r2SCAN+rVV10 predicts that a surface Mo atom (bonded to 10 Mo, and to N of the adsorbate; 0.1 Å above the adsorbate-free surface's top heavy atom) beside intact adsorbed NMe3 on bare Mo(110) (coverage 0.89 per nm²) has a shortest bond length Mo-Mo of 2.72 Å, a longest bond length Mo-Mo of 3.17 Å and a bond length Mo-N (to the adsorbate) of 2.40 Å.